Calculated properties

| Compound | Space group | System | Functional | Remark | Result |
|---|---|---|---|---|---|
| ScSb3Se4TeS | Pm | - | r2SCAN+D3(BJ) | - | formation energy -0.64 eV per atom |
| Zr3Mg2 | R-3m | - | GGA-PBEsol | - | lowest optical phonon at the zone centre (negative if imaginary) 91.23 cm⁻¹ |
| ordered Ga0.625Al0.375P | R3m | - | r²SCAN | - | theoretical smallest direct gap 2.138 eV |
| InGaS3 | Cmc2_1 | - | PET-OMat-S+D3(BJ) (machine-learned potential) | without LO-TO splitting | highest zone-center phonon 377 cm⁻¹ |
| Sr4YSc7O16 | Pm | at 8 gigapascals | B1WC | - | theoretical band gap 4.94 eV |
| In4NSb3 | P3m1 | - | mBEEF | - | theoretical band gap 0.00 eV |
| AuCu5Sn2 | I4/mmm | - | r²SCAN | - | formation energy 0.08 eV per atom |
| Sn2PtS5Se | P3m1 | - | r2SCAN+rVV10 | - | formation energy -0.53 eV per atom |
| HfPd2 | Immm | cell parameters taken from TaPd2 | DFT-LDA | - | density of states within about 0.2 eV of the Fermi level 0.543 states/eV per atom; mean Fermi velocity 4.741 10⁵ m/s |
| LuNbS4 | C2/c | - | r²SCAN | - | theoretical smallest direct gap 0.690 eV |
| Ba2ZrTaO6 | Fm-3m | - | mBEEF | - | density of states within about 0.2 eV of the Fermi level 0.202 states/eV per atom |
| tungsten dinitride | P-6m2 | (10-10) in-plane biaxial strain of +2.4%, no out-of-plane cell relaxation | r²SCAN | - | static dielectric constant 14.1 |